First-principles data

C15 Pd<sub>2</sub>Sr, (100) slab, terminated by half a plane of Sr over 2 Pd; DFT-r2SCAN; electron work function: 3.05 eV